V_O with 2 N substituting for 2 adjacent O, near the amorphous Al2O3/amorphous SiO2 interface, within non-crystalline Al2O3, 1.2 Å from interface no. 1 by HISS (remark: one site in one model; a metastable level in HSE06; includes a wider rearrangement of the stack; an unsure charge correction; the same calculation in HSE06 missed its lab check) → transition level above valence band of amorphous Al2O3 (-3/-4) 3.20 eV